First-principles data

Task: estimate the r2SCAN+rVV10 result for wurtzite Al0.83Sc0.17N alloyed with Y at 16.7% of the cation sites (σ = 0, Al32Sc8Y8N48 SQS (one configuration), lowest path found for P reversal of 48 f.u., no constraint on the path).
Answer: volume per cation site at the transition state 24.47 Å³, axial ratio c/a at the transition state 1.552 and calculated energy gap (at the transition state) 3.16 eV

Q: What does rev-vdW-DF2 give for the band of the antisymmetric deformation of CH3 bonded to Si (4 modes per cell) at the reacting site after the step O-H* + SiMe3Cl → O-SiMe2Cl* + CH4 on α-cristobalite SiO2(101) slab bearing 4.9 single silanols (≡Si-OH) per square nanometer of surface (cell area 1.6 nm²) (remark: such values missed their lab check in r2SCAN+rVV10; the product may have lower forms)?
A: The harmonic vibrational frequency (intensity-weighted average) is 1401 cm⁻¹.

Q: What does RPBE//rev-vdW-DF2 give for AlCpCl2 adsorbed on Al-terminated Al3Ti(110) (remark: the same calculation in rev-vdW-DF2 missed its lab check on binding energies)?
A: The harmonic Gibbs free energy of adsorption at 10 Pa and 200 °C is 0.47 eV, the harmonic Gibbs free energy of adsorption at 10 Pa and 300 °C is 0.74 eV and the harmonic Gibbs free energy of adsorption at 10 Pa and 400 °C is 1.01 eV.

Task: estimate the PBEsol on r2SCAN+rVV10 geometries result for a freestanding (101)-oriented tetragonal Hf0.5Zr0.5O2 (P42/nmc) thin film with a thickness of 6 cation layers (indexed on a 3.6 × 3.6 × 5.2 Å cell, Hf and Zr in alternate planes, bare, doped with 2 La for Hf and 1 O vacancy per 45 Å² cell, dopants in the outermost cation layer) (remark: the same calculation in r2SCAN+rVV10 missed its lab check; the doped film is only metastable; includes the doped film's leaving its phase with the dopants in the middle).
Answer: E_seg vs. slab center (negative favors segregation) -0.666 eV per La

Task: estimate the transition-state theory on r2SCAN+rVV10 result for the reaction O-H* + HfCl4 → O-HfCl3* + HCl on a-InGaZnO4 slab with 6.9 surface OH per nm² (1.16 nm² periodic slab, gas held at 10 Pa) (remark: this method missed its lab check on sticking probabilities; includes a rearrangement of the surface; one patch of a glass that a learned potential made; the adsorbed molecule has a nearly broken bond; the slab has a lower form).
Answer: Arrhenius activation energy at 250 °C, relative to the adsorbed state 1.41 eV, log10 A (s⁻¹), reaction from the adsorbed state, 250 °C 12.8 and log k (base 10, k in s⁻¹) for the surface reaction from the adsorbed state at 250 °C -0.8

Q: What does r2SCAN+rVV10//rev-vdW-DF2 give for the dissociation of adsorbed SiH3Cl into adsorbed SiH3 and Cl on Mo(110) (remark: the same calculation in rev-vdW-DF2 missed its lab check; it probably has a faster way to split; the saddle is mainly another motion than the bond's breaking)?
A: The forward activation barrier from the adsorbed reactant is 0.42 eV and the E_a,app (from the gas-phase reactant) is -2.42 eV.

Q: What does r2SCAN meta-GGA give for an O atom (bonded to 4 In; 3.67 Å from the defect) at interstitial H (charge +1; as a hydroxyl; nearest metals Zn at 2.6 Å, Zn at 2.6 Å, In at 2.6 Å, Zn at 2.8 Å and Zn at 2.8 Å) in amorphous multicomponent oxide with In, Ga and Zn cations in a mole ratio of 5:1:6 (remark: not checked against measurements; a learned potential made the glass; includes a lasting rearrangement of the glass; without the cell's charged background, about 0.2 eV higher per unit of positive charge; with the core hole its sign may differ)?
A: The O 1s BE shift (initial state only) vs. mean O BE of the defect-free film is 0.49 eV and the O 1s BE shift (initial state only, same atom, defective minus pristine) is -0.04 eV.

Q: What does DFT (PBEsol) give for KNbO3 with the perovskite structure (+1% biaxial strain in the (001) film plane, Amm2 symmetry, axes of the pseudocubic cell with a ≤ b) (remark: the same calculation in PBEsol on the r2SCAN+rVV10 structure missed its lab check)?
A: The ion-clamped dielectric constant in the a direction is 5.22, the high-frequency dielectric constant along b is 5.22 and the optical-frequency dielectric constant for E ∥ c is 5.93.

Task: estimate the ωB97M(2) with measured sublimation enthalpies result for the reaction Rh(CH2CHCH2)(CO)2(g) + 5/2 chd(g) → Rh(s) + 5/2 C6H6(g) + CH3CHCH2(g) + 2 CO(g) + 2 H2(g) (chd: 1,3-cyclohexadiene) (remark: the same calculation in ωB97M-V missed its lab check).
Answer: enthalpy of reaction at 298 K -0.46 eV

Q: What does ωB97M-V//ωB97X-D3(BJ) give for the gas-phase dissociative electron attachment e⁻ + Htfac → CF3C(OH)CHC(O)CH2 + H⁻ (parent molecule: trifluoroacetylacetone (enol)) (remark: not checked against measurements)?
A: The 0 K thermochemical limit for the reaction is 3.32 eV.

Task: estimate the r2SCAN meta-GGA result for a peroxide O-O bond arising from self-trapping of holes (net charge +2) in amorphous In-Ga-Zn-O with [In]:[Ga]:[Zn] = 1:1:2 (on atoms within a few Å of an O site at the top of the valence band, originally bonded to Zn at 1.93 Å, In at 2.13 Å, Zn at 2.15 Å, In at 2.45 Å, Fermi level at the conduction band minimum, against the perfect film) (remark: a learned potential made the glass; not checked against measurements, and a related check on crystals missed; one site in one model; includes a lasting rearrangement of the glass; the holes would rather be in the valence band).
Answer: formation energy at charge +2 3.56 eV

Q: What does r2SCAN+rVV10 give for the reaction SiH2Cl2(g) → SiHCl2* + H* (dissociative adsorption) at the two atoms of one dimer (bare Si and bare Si) on clean Si(001)-2x1, one subsurface Ga just under the site (2.36 nm² surface cell)?
A: The product-state bond length of the newly formed Si–Si bond is 2.33 Å and the H-Si bond length of the newly formed bond in the product is 1.49 Å.

Task: estimate the r2SCAN meta-GGA result for an O atom (bonded to 4 In; 2.91 Å from the defect) at interstitial H (charge -1; as a hydroxyl; nearest metals In at 2.6 Å, In at 2.6 Å, In at 2.6 Å, In at 2.8 Å and In at 3.1 Å) in amorphous In-Ga oxide (In:Ga = 3:1) (remark: not checked against measurements; a learned potential made the glass; it may ionize in a larger cell; metals trap two of the electrons, and in HSE06 such forms are almost never as stable as charge +1; includes a lasting rearrangement of the glass; without the cell's charged background, about 0.2 eV higher per unit of positive charge; with the core hole its sign may differ).
Answer: O 1s BE shift (initial state only) vs. mean O BE of the defect-free film -0.33 eV and O 1s BE shift (initial state only, same atom, defective minus pristine) -0.24 eV

Q: What does RPBE//rev-vdW-DF2 give for the reaction Co(Me-amd)* → Co* + Me-amd* on Co/Si-terminated CoSi(100) (Me-amd: N,N'-dimethylacetamidinate) (remark: this method puts whole depositions too far uphill)?
A: The energy of reaction with all species adsorbed separately is 0.16 eV.

Task: estimate the HSE06-D3//r2SCAN+rVV10 result for EtSH adsorbed on Si(111), with one CH3 on each top Si atom (molecular adsorption, coverage 0.87 nm⁻²) (remark: not checked against measurements).
Answer: binding energy to the surface (negative if bound) -0.28 eV

Q: What does r2SCAN meta-GGA give for O interstitial in amorphous Ga-Zn-O (Ga:Zn = 5:1) (peroxide configuration when the defect charge is 0, one O coordinated to Ga at 1.94 and 2.03 Å, the other to Ga at 1.91 and 2.08 Å, Fermi energy at the conduction band edge, relative to ½O2) (remark: a learned potential made the glass; not checked against measurements, and a related check on crystals missed; a single hole may be bound too weakly; one site in one model; a lower form of another sort isn't counted)?
A: The formation energy at charge -1 is -0.27 eV.

Task: estimate the r2SCAN on HSE06 geometries result for In on Hf's site in monoclinic HfO2 (space group P21/c) (charge +1, spin 1, about C1 symmetry, nucleus: In with 7 O at 2.08 to 2.50 Å, part of the defect, 2.21 Å from the atom with the most spin) (remark: a lower, rearranged state exists; the isotropic part lacks core polarization).
Answer: isotropic part of the ¹¹⁵In hyperfine interaction -105 MHz and ¹¹⁵In dipolar hyperfine coupling T (A∥ = A_iso + 2T) 1.51 MHz

Q: What does r2SCAN meta-GGA give for the Σ13 (31-40)[0001] symmetric tilt grain boundary in hcp Hf (remark: may depend on the cell's size)?
A: The closest Hf-Hf approach is 2.84 Å.

Q: What does scalar-relativistic CCSD(T) give for a free pair of neutral aluminum and manganese atoms (most stable electronic state found, E = 0 for the dissociated atoms) (remark: not checked against measurements)?
A: The V(r = 0.45 Å) is 909.0 eV, the V(r = 0.5 Å) is 671.2 eV, the V(r = 0.6 Å) is 393.7 eV, the V(r = 0.7 Å) is 248.6 eV, the V(r = 0.9 Å) is 100.0 eV and the V(r = 1 Å) is 62.12 eV.

Q: What does r2SCAN+rVV10 give for paired La_Hf and V_O at the 180° DW on (010) in o-Hf0.5Zr0.5O2 (Pca2_1) (with the tetragonal pattern reversed and the polar layers in register, which is locally Pbca, cations ordered in planes that alternate along c, charge +1, defect at (0, 0, 0) and (-0.25, -0.25, 0.25) of the non-polar parent's cell, 3-fold O site, one defect per 53 Å² of wall) (remark: not checked against measurements; uncorrected for its images' field, which can attract the wall; the defect changes its form as the wall passes)?
A: The magnitude of the energy change of the defect from one domain to the other is 0.000 eV.

Task: estimate the rev-vdW-DF2 result for the reaction Ta(NH3)Cp(CO)* → TaCp(CO)* + NH3* on N-terminated ε-TaN(10-11) (remark: the barrier may be far too high, as the path may not begin at the reactant's lowest pose).
Answer: breaking Ta-N bond distance at the TS 3.03 Å, ν‡ (magnitude of the imaginary frequency, fixed slab) 95 cm⁻¹, net atomic Bader charges summed over the adsorbate in the transition state -0.15 e and ΔZPE‡ (forward) 0.06 eV

Task: estimate the HSE06-D3(BJ)//r2SCAN+rVV10 result for the reaction [C6H4S]H* + RuO4 → [C6H4S]ORuO2(OH)* at a full inhibitor layer of benzenethiol (bound by PhSH + NH2* → C6H5S* + NH3; 3.4 per nm²), less one molecule per cell, on amorphous Si3N4 with 4.3 NH2 and 4.3 NH per nm² (1.16 nm² cell) (remark: not checked against measurements; its edge-sharing tetrahedra may be unusually reactive; one patch of a glass that a learned potential made; the slab has a lower form).
Answer: adsorbed-product state energy with respect to the isolated reactants -2.29 eV

Q: What does LAK on r2SCAN geometries give for B-substituted Si3Ge (P-4m2, 0.694% of Si atoms replaced, dopant density 2.5×10²⁰ cm⁻³) (ordered alloy, periodic array of neutral dopants, site beside 4 Si, at the undoped r2SCAN lattice, site symmetry -42m, no spin-orbit coupling) (remark: not checked against measurements; another form is close in energy, and other methods may prefer it)?
A: The M_rms·V_cell for dopant scattering of holes (q = 0.40 Å⁻¹, states 0.08 eV from E_v) is 98 eV Å³.

Task: estimate the r2SCAN+rVV10 result for a 6-atom Mo cluster on bare β-Mo2N(001) (most stable structure located, not reacted with the substrate) (remark: this method missed its lab check; rests on an intact structure that is metastable against reacting with the surface; the slab's magnetism may be an artefact).
Answer: reaction energy for dissociation into adsorbed fragments of 4 and 2 atoms 1.55 eV and reaction energy for dissociation into adsorbed fragments of 3 and 3 atoms 2.17 eV

Q: What does rev-vdW-DF2 give for 5-atom aluminum cluster on an unsupported MoS2 monolayer with one out of 16 upper-layer S atoms missing (non-reacted adsorption configuration) (remark: the same calculation in r2SCAN+rVV10 missed its lab check; the flat form isn't level)?
A: The energy of the heaped or upright form less the flat-lying form is 0.04 eV.

Task: estimate the ωB97X-V result for the reactant complex of the gas-phase ligand exchange MoO2(acac)2 + AlH3 → MoH(O)2(acac) + AlH2(acac) (singlet; acac: acetylacetonate).
Answer: distance between the Mo and O atoms whose bond is broken in the reaction 1.95 Å, molybdenum-oxygen bond order from Mayer analysis for the bond that the reaction breaks 1.12, distance between the Al and H atoms whose bond is broken in the reaction 1.61 Å, aluminum-hydrogen bond order from Mayer analysis for the bond that the reaction breaks 0.92, Mo-H internuclear distance for the bond formed in going from reactants to products 3.81 Å and Mo-H Mayer bond order (bond formed by the reaction) 0.02

Task: estimate the DFT-LDA result for Ba-doped monoclinic Hf0.5Zr0.5O2 (P21/c) with Ba on 3.12% of cation sites and charge-compensating vacancies on 1.56% of O sites (in-plane lattice fixed to the polar phase's (001) plane at 0% biaxial strain, most stable orientation of this phase, one Zr16Hf15BaO63 special quasirandom structure) (remark: not checked against measurements).
Answer: shortest edge length of the pseudo-cubic unit cell 4.999 Å, intermediate axis length of the pseudocubic unit cell 5.217 Å and longest pseudocubic lattice parameter 5.229 Å

Task: estimate the r2SCAN meta-GGA result for H-segregated Rh(111)/TiN(001) coincidence interface (1 solute per 1.00 nm², 16:11 surface unit cell match, twist angle 4.3°, TiN strain 2.4% and -0.8%) (remark: this method missed its lab check; an idealized interface, with no sites tried inside the TiN; the host has moments that may be an artifact).
Answer: change in ideal work of separation per segregant atom, Rice-Wang thermodynamic model, segregant on the TiN fracture surface (negative if embrittling) 0.19 eV and segregation-induced change in W_sep per unit area (solute staying on the TiN fracture surface) 0.03 J m⁻²

Q: What does PBEsol + Boltzmann transport with a constant mean free path give for ZrNiSi (space group Pnma, no. 62) (r2SCAN cell and atomic positions, with c > a > b) (remark: the same calculation in r2SCAN missed its lab check)?
A: The apparent carrier concentration from the magnitude of the mean Hall coefficient at 295 K is 0.292 ×10²² cm⁻³ and the Hall mobility at 295 K divided by the mean free path in nm is 2.68 cm²/(V s).

Q: What does rev-vdW-DF2 give for SiClF3 on the Mo/Si-terminated (110) surface of tetragonal MoSi2 (remark: this method missed its lab check on binding energies)?
A: The harmonic Gibbs free energy of adsorption at 10 Pa and 200 °C is 0.72 eV, the harmonic Gibbs free energy of adsorption at 10 Pa and 300 °C is 0.95 eV and the harmonic Gibbs free energy of adsorption at 10 Pa and 400 °C is 1.18 eV.

Task: estimate the DFT (PBEsol) result for a single Co adatom on Ru(0001) under 3% of biaxial tension (remark: not checked against measurements).
Answer: E_a for hopping along the fast-diffusion direction 0.381 eV

Q: What does CCSD(T)//ωB97X-D3(BJ) give for the AlCl2(OH2) + Cl channel of gas-phase AlCl3(OH2) dissociation (remark: not checked against measurements)?
A: The dissociation energy at 0 K is 5.26 eV.